DFT results

With r²SCAN, we obtain for La2Pd2SbP in P-6m2 an electrons per atom (filled shells, Sb 5s) of 1.4, a band centre from the Fermi level (filled shells, Sb 5s) of -10.18 eV, an electrons per atom (filled shells, Sb 5p) of 3.7, a band centre from the Fermi level (filled shells, Sb 5p) of -3.18 eV, an electrons per atom (filled shells, P 3p) of 3.8 and a band centre from the Fermi level (filled shells, P 3p) of -3.44 eV. Calculations on trigonal magnesium aluminum hydride (MgAl2H8) in P-3m1 with r2SCAN+rVV10 yield an electrons per atom (filled shells, Al 3p) of 1.7, a band centre from the valence band top (filled shells, Al 3p) of -1.30 eV, an electrons per atom (filled shells, H 1s) of 1.3 and a band centre from the valence band top (filled shells, H 1s) of -1.77 eV. Calculations on Pd7AgP2 in I4/mmm with r²SCAN yield an electrons per atom (filled shells, Pd 4d) of 9.2, a band centre from the Fermi level (filled shells, Pd 4d) of -3.23 eV, an electrons per atom (filled shells, Ag 4d) of 9.8, a band centre from the Fermi level (filled shells, Ag 4d) of -4.17 eV, an electrons per atom (filled shells, P 3p) of 3.4 and a band centre from the Fermi level (filled shells, P 3p) of -5.59 eV. With r2SCAN+rVV10, we obtain for Sr2Pd4InBi3 in P-4m2 an electrons per atom (filled shells, Bi 6s) of 1.7, a band centre from the Fermi level (filled shells, Bi 6s) of -11.34 eV, an electrons per atom (filled shells, Bi 6p) of 3.7 and a band centre from the Fermi level (filled shells, Bi 6p) of -3.08 eV. With r²SCAN, we obtain for monoclinic As2 Ba2 Mn2 O1 in C2/m an electrons per atom (filled shells, Ba 5p) of 6.0, a band centre from the valence band top (filled shells, Ba 5p) of -13.46 eV, an electrons per atom (filled shells, Mn 3d) of 5.5, a band centre from the valence band top (filled shells, Mn 3d) of -2.80 eV, an electrons per atom (filled shells, As 4s) of 1.8 and a band centre from the valence band top (filled shells, As 4s) of -10.24 eV. Calculations on rhombohedral B2 Ba1 O6 Si1 in R-3 with r²SCAN yield an electrons per atom (filled shells, O 2p) of 5.1 and a band centre from the valence band top (filled shells, O 2p) of -3.00 eV. With r2SCAN+U, we obtain for AgNiAuF6 in P-31c an electrons per atom (filled shells, Ag 4d) of 9.8, a band centre from the valence band top (filled shells, Ag 4d) of -0.93 eV, an electrons per atom (filled shells, Ni 3d) of 8.1, a band centre from the valence band top (filled shells, Ni 3d) of -2.78 eV, an electrons per atom (filled shells, Au 5d) of 8.8 and a band centre from the valence band top (filled shells, Au 5d) of -3.77 eV. With r²SCAN, we obtain for SrCoCuGe2 in I-4m2 an electrons per atom (filled shells, Co 3d) of 7.8, a band centre from the Fermi level (filled shells, Co 3d) of -2.25 eV, an electrons per atom (filled shells, Cu 3d) of 9.7, a band centre from the Fermi level (filled shells, Cu 3d) of -3.53 eV, an electrons per atom (filled shells, Ge 4s) of 1.6 and a band centre from the Fermi level (filled shells, Ge 4s) of -8.81 eV. Calculations on monoclinic Mg3Ag4Al2 intermetallic in C2/m with r²SCAN yield an electrons per atom (filled shells, Ag 4d) of 9.8, a band centre from the Fermi level (filled shells, Ag 4d) of -5.61 eV, an electrons per atom (filled shells, Al 3p) of 3.1 and a band centre from the Fermi level (filled shells, Al 3p) of -3.20 eV. With r²SCAN, we obtain for orthorhombic hafnium zirconium antimonide (Hf2ZrSb) in Cmcm an electrons per atom (filled shells, Sb 5p) of 3.6 and a band centre from the Fermi level (filled shells, Sb 5p) of -3.93 eV. With r²SCAN, we obtain for monoclinic cesium gallium chromium oxide (CsGaCr2O8) in C2/m an electrons per atom (filled shells, Cr 3d) of 3.9, a band centre from the valence band top (filled shells, Cr 3d) of -3.61 eV, an electrons per atom (filled shells, O 2p) of 4.7 and a band centre from the valence band top (filled shells, O 2p) of -2.13 eV. With r²SCAN, we obtain for monoclinic scandium gallium silicide (Sc2GaSi) in P21/m an electrons per atom (filled shells, Si 3p) of 3.2 and a band centre from the Fermi level (filled shells, Si 3p) of -2.81 eV. Calculations on LaRuGa in Pnma with r²SCAN yield an electrons per atom (filled shells, La 5d) of 2.3, a band centre from the Fermi level (filled shells, La 5d) of -2.31 eV, an electrons per atom (filled shells, La 4f) of 0.2, a band centre from the Fermi level (filled shells, La 4f) of -1.48 eV, an electrons per atom (filled shells, Ru 4d) of 7.4 and a band centre from the Fermi level (filled shells, Ru 4d) of -1.87 eV. With r²SCAN, we obtain for cubic TaFe4Ir intermetallic in F-43m an electrons per atom (filled shells, Ta 5d) of 4.1, a band centre from the Fermi level (filled shells, Ta 5d) of -2.93 eV, an electrons per atom (filled shells, Fe 3d) of 6.7, a band centre from the Fermi level (filled shells, Fe 3d) of -2.72 eV, an electrons per atom (filled shells, Ir 5d) of 8.0 and a band centre from the Fermi level (filled shells, Ir 5d) of -3.23 eV. With r²SCAN, we obtain for tetragonal calcium nickel iridium arsenide (Ca2NiIr3As4) in P-4m2 an electrons per atom (filled shells, Ni 3d) of 8.9, a band centre from the Fermi level (filled shells, Ni 3d) of -1.87 eV, an electrons per atom (filled shells, Ir 5d) of 8.0, a band centre from the Fermi level (filled shells, Ir 5d) of -3.25 eV, an electrons per atom (filled shells, As 4s) of 1.6 and a band centre from the Fermi level (filled shells, As 4s) of -12.27 eV. Calculations on trigonal strontium mercury protactinium bromide (SrHgPaBr6) in P-31c with r2SCAN+rVV10 yield an electrons per atom (filled shells, Hg 5d) of 10, a band centre from the valence band top (filled shells, Hg 5d) of -4.81 eV, an electrons per atom (filled shells, Pa 6d) of 2.2, an electrons per atom (filled shells, Pa 5f) of 1.8, a band centre from the valence band top (filled shells, Pa 5f) of -1.28 eV and an electrons per atom (filled shells, Br 4p) of 5.4. With r2SCAN+U+rVV10, we obtain for trigonal Cl7 I1 V3 in P3m1 an electrons per atom (filled shells, V 3d) of 3.5, a band centre from the Fermi level (filled shells, V 3d) of -2.33 eV, an electrons per atom (filled shells, I 5p) of 5.2, a band centre from the Fermi level (filled shells, I 5p) of -2.84 eV, an electrons per atom (filled shells, Cl 3p) of 5.4 and a band centre from the Fermi level (filled shells, Cl 3p) of -3.84 eV. With r²SCAN, we obtain for BaSiO3 in P21/c an electrons per atom (filled shells, Ba 5p) of 5.9, a band centre from the valence band top (filled shells, Ba 5p) of -10.15 eV, an electrons per atom (filled shells, Si 3p) of 0.9, a band centre from the valence band top (filled shells, Si 3p) of -4.00 eV, an electrons per atom (filled shells, O 2p) of 5.3 and a band centre from the valence band top (filled shells, O 2p) of -2.12 eV. Calculations on trigonal Ac1 As1 O6 V1 in P312 with r2SCAN+U yield an electrons per atom (filled shells, Ac 6d) of 0.9, a band centre from the valence band top (filled shells, Ac 6d) of -4.18 eV, an electrons per atom (filled shells, Ac 5f) of 0.4, a band centre from the valence band top (filled shells, Ac 5f) of -3.49 eV, an electrons per atom (filled shells, V 3d) of 2.9 and a band centre from the valence band top (filled shells, V 3d) of -3.36 eV. Calculations on triclinic C18H18SiSn in P-1 with r2SCAN+rVV10 yield an electrons per atom (filled shells, C 2p) of 3.2, a band centre from the valence band top (filled shells, C 2p) of -4.21 eV, an electrons per atom (filled shells, H 1s) of 0.8 and a band centre from the valence band top (filled shells, H 1s) of -4.68 eV. Calculations on triclinic C16H10CdCl2N10S2 in P-1 with r2SCAN+rVV10 yield an electrons per atom (filled shells, H 1s) of 0.7, a band centre from the valence band top (filled shells, H 1s) of -6.50 eV, an electrons per atom (filled shells, S 3p) of 4.4, a band centre from the valence band top (filled shells, S 3p) of -1.80 eV, an electrons per atom (filled shells, Cl 3p) of 5.1 and a band centre from the valence band top (filled shells, Cl 3p) of -3.10 eV. Calculations on tetragonal gadolinium molybdenum oxide (GdMoO4) in I41/amd with r2SCAN+U yield an electrons per atom (filled shells, O 2p) of 4.8 and a band centre from the valence band top (filled shells, O 2p) of -4.75 eV. With r²SCAN, we obtain for YRuH5 in Immm an electrons per atom (filled shells, Y 4d) of 1.7, a band centre from the valence band top (filled shells, Y 4d) of -3.42 eV, an electrons per atom (filled shells, Ru 4d) of 7.5, a band centre from the valence band top (filled shells, Ru 4d) of -1.99 eV, an electrons per atom (filled shells, H 1s) of 1.1 and a band centre from the valence band top (filled shells, H 1s) of -4.27 eV. Calculations on tetragonal ZrRhPtGa intermetallic in I-4m2 with r²SCAN yield an electrons per atom (filled shells, Zr 4d) of 3.0, a band centre from the Fermi level (filled shells, Zr 4d) of -3.52 eV, an electrons per atom (filled shells, Rh 4d) of 8.3, a band centre from the Fermi level (filled shells, Rh 4d) of -3.06 eV, an electrons per atom (filled shells, Pt 5d) of 8.9 and a band centre from the Fermi level (filled shells, Pt 5d) of -4.37 eV.